* Hg4MgSTe4 [No. 44]: DFT (PBEsol) ΔH_f -0.3 eV per atom
* Na4BaAs2 [R-3m]: DFT (PBEsol) ΔH_f -0.6 eV per atom
* AlAs3In3Sb [No. 160]: r2SCAN+D3(BJ)-ATM ΔH_f -0.4 eV per atom
* Zr2CrZn3 [R-3m]: optB86b-vdW (remark: doubtful: it includes the strain energy of another functional's geometry) ΔH_f -0.1 eV per atom
* PtPdPb [C2/m]: optPBE-vdW ΔH_f -0.1 eV per atom
* C4NbSi3 [No. 160]: DFT (PBEsol) ΔH_f 0.0 eV per atom
* Ba-Mg-Pt-Au compound BaMg2PtAu [No. 107]: MACE-MPA-0 (machine-learned potential) ΔH_f -0.7 eV per atom
* In3B2NAs4 [R3m]: optB86b-vdW (remark: doubtful: it includes the strain energy of another functional's geometry) ΔH_f 0.2 eV per atom
* Sc-Pd-Au-Zn compound ScPdAuZn [No. 216]: MACE-MPA-0 (machine-learned potential) ΔH_f -0.7 eV per atom
* potassium palladium hydride K2PdH2 [No. 139]: DFT (r2SCAN) ΔH_f -0.3 eV per atom
* Ti-Cu-Ag compound Ti2CuAg3 [No. 187]: DFT (r2SCAN) ΔH_f 0.1 eV per atom
* zinc gallium aluminum sulfide ZnGaAlS4 [No. 82]: PET-OMAD-S (machine-learned potential) ΔH_f -0.9 eV per atom
* Ta-Ti-W compound TaTi2W3 [No. 123]: DFT (PBEsol) ΔH_f 0.0 eV per atom
* Ag2Ga2S3Te [No. 156]: HSE06+D3(BJ) ΔH_f -0.1 eV per atom
* AgBaNaPbSe4 [No. 82]: optB88-vdW (remark: doubtful: it includes the strain energy of another functional's geometry) ΔH_f -0.9 eV per atom
* B2C8HgP8 [No. 164]: HSE06+D3(BJ) ΔH_f 1.3 eV per atom